Na₃VF₆ in P2₁/c, no. 14, (101̄) surface, outermost layer F, subsurface F by r2SCAN+U → filled surface states above valence top 0.48 eV, tensile surface stress averaged over directions -0.2 N/m